DFT results

WC run on In4As3P (P-43m), neutral As interstitial, 32-atom cell, from the pure elements (remark: doubtful: it includes the strain energy of another functional's geometry) finished: formation energy = 2.79 eV